Simulation summary

DFT (LDA) predicts that Au2ZnSiS4 (I-42m) (pressure: 4 GPa) has a calculated minimum direct band gap of 0.352 eV.
MACE-MPA-0 (machine-learned potential) gives La2NiAlO6 (P4/mmm) an atomic volume of 11.4 A^3/atom.
DFT-PBE gives PdAu6AgIn2 (P3m1) (pressure: 4 GPa) a ΔV/V of -3.686 %.
Stillinger-Weber (force field) predicts that CdZn3SSe3 (R3m) (+1% uniaxial strain along [1-100]) has an atomic volume of 23.3 A^3/atom.